| formula | case | theory | remark | bond dissociation enthalpy at 298 K [kJ/mol] |
|---|---|---|---|---|
| gas-phase reaction Cu(acac)(PMe3) → Cu(acac) + PMe3 | acac: acetylacetonato | r2SCAN-D4//PBE0-D3(BJ) | this method missed its lab check | 200.1 |